First-principles data

a vertical tin monoxide/Mo₀.₅W₀.₅Se₂ heterostructure of monolayers was studied in r²SCAN+rVV10, where its binding energy equals 13.3 meV/Å², its spacing equals 3.82 Å and its interface dipole equals -0.0784 eV.

a vertical MoSTe/bismuth selenide heterostructure of monolayers was studied in r²SCAN+rVV10 (remark: unreliable, as it has next to no gap), where its binding energy equals 16.1 meV/Å², its spacing equals 3.62 Å and its interface dipole equals -0.419 eV.

a vertical GeBi₂Te₄/WSTe heterostructure of monolayers was studied in r²SCAN+rVV10 (remark: unreliable, as it has next to no gap), where its binding energy equals 16.3 meV/Å², its spacing equals 3.80 Å and its interface dipole equals 0.117 eV.

ZnPS3 on MoS2 was studied in r²SCAN+rVV10, where its binding energy equals 16.0 meV/Å², its spacing equals 3.41 Å and its interface dipole equals -0.0973 eV.

a vertical PtSSe/Mo₀.₇₅W₀.₂₅Te₂ heterostructure of monolayers was studied in r²SCAN+rVV10, where its binding energy equals 15.8 meV/Å², its spacing equals 3.69 Å and its interface dipole equals 0.0534 eV.

a vertical bismuth tellurochloride/molybdenum disulfide heterostructure of monolayers was studied in r²SCAN+rVV10, where its binding energy equals 12.3 meV/Å², its spacing equals 3.31 Å and its interface dipole equals -0.0208 eV.

a vertical MoTeSe/tungsten ditelluride heterostructure of monolayers was studied in r²SCAN+rVV10, where its binding energy equals 17.6 meV/Å², its spacing equals 3.68 Å and its interface dipole equals 0.126 eV.

a vertical MoSSe/tungsten ditelluride heterostructure of monolayers was studied in r²SCAN+rVV10, where its binding energy equals 17.5 meV/Å², its spacing equals 3.74 Å and its interface dipole equals 0.0361 eV.